| Formula | System | Method | Remark | Result |
|---|---|---|---|---|
| thermal ALD process for MoSi2 with a MoF6 dose, then a SiH3CH3 dose, on Mo/Si-terminated tetragonal MoSi2(110) | doses: 10 Pa for 2 s then 100 Pa for 10 s, with 5 s purges | a mean-field microkinetic model on r2SCAN+rVV10//rev-vdW-DF2 (worse than guessing on published processes) | this model missed its lab check; saturation is unsure, as dense layers rebuild the surface; self-limited growth, with solid C favoured; the amount may depend on the film's assumed reach | net per-cycle Mo growth at 300 °C 0.50 atoms/nm²; net per-cycle Si growth at 300 °C 1.0 atoms/nm²; net per-cycle Mo growth at 400 °C 2.7 atoms/nm²; net per-cycle Si growth at 400 °C 5.3 atoms/nm² |
| thermally activated ALD of Mo on molybdenum (110) with a MoO2(2,4-pentanedionate)2 half-cycle followed by the O3 half-cycle | doses: 10 Pa for 2 s then 100 Pa for 10 s, with 5 s purges, acac: acetylacetonate | a mean-field microkinetic model on r2SCAN+rVV10//rev-vdW-DF2 (worse than guessing on published processes) | this model missed its lab check; the model has no sink for the precursor's carbon, so any that stays limits growth; saturation is unsure, as dense layers rebuild the surface; no growth of Mo, with solid MoO2 favoured; that may be false, as this functional puts deposition too far uphill | net per-cycle Mo growth at 300 °C 0.00 atoms/nm² |